formula  space group  case  lab value  method  remark  CBM effective mass [mₑ]
rhombohedral B1 Be2 F2 O3 Rb1  R32, no. 155  -1% [0001] uniaxial strain  -  PBEsol  -  0.54
GeSiC2  P-6m2  +1% uniaxial strain along [0001], other dimensions held  -  vdW-DF-cx  -  0.40
rhombohedral As2 Cd1 K4  R-3m, no. 166  -  -  LDA  -  0.23
monoclinic Br2 H1 Li1 Mg1  P2/m, no. 10  -  -  PBE+U  -  0.53
GeSi3O8  C2  +1% biaxial strain in the (001) plane  -  PBEsol  -  0.63
cubic Ba1 F8 Sr3  Pm-3m, no. 221  -  -  PBE  -  0.52
hexagonal Ba3 O9 Sr1 Ta2  P63/mmc, no. 194  -  -  PBEsol  doubtful  1.25
SnGeC14  Amm2  -  -  GFN1-xTB (tight binding)  -  0.67
ZnSc2O4  Fd-3m  -  -  LDA  -  0.45
CsN3  P4/mmm  -  -  LDA  -  0.71
calcite CaCO3  R-3c, no. 167  sheared by +0.75% between the [1-100] and [0001] axes  -  WC  doubtful  2.15
monoclinic Ge1 Si3  Cm, no. 8  -  -  GLLB-SC  doubtful  0.28
orthorhombic Ru2Si3  -  -  electron mass 3.9 m_e (orthorhombic, Hall mobility and Seebeck)  PBEsol  -  1.30
orthorhombic O6 Pb2 Sn1 Ti1  Pmm2, no. 25  sheared by +2.25% between the [100] and [001] axes  -  PBEsol  -  0.69
LiC  Immm  +3% biaxial strain in the (010) plane, other dimensions held  -  PBE  -  0.66
Ba2Ca3As2O2  I4/mmm  -  -  PBEsol  -  0.55
trigonal Ga4 In4 S1 Se7  P3m1, no. 156  biaxially strained by +1.5% in the (0001) plane  -  revPBE+D3(BJ)  -  0.11
TiSiO4  Pmma  +2.25% biaxial strain in the (001) plane, other dimensions held  -  vdW-DF-cx  doubtful  1.35
monoclinic B1 N4 Sc3  Pm, no. 6  at p = 6 GPa  -  RPBE  -  0.87
tetragonal O6 Sc1 Sn2 Ta1  P4/mmm, no. 123  -  -  LDA  doubtful  0.23
Ag3CuS2  Ibam  -  -  PBEsol  -  0.24
Sc2LuAlO6  P-6m2  -  -  PBEsol  -  0.59
trigonal Al1 In1 P1 Sb1  P3m1, no. 156  -  -  r2SCAN+D3(BJ)  -  0.11
rhombohedral Br1 Mg1 N1 Zn1  R3m, no. 160  at p = 1.5 GPa  -  r2SCAN+D3(BJ)  -  0.19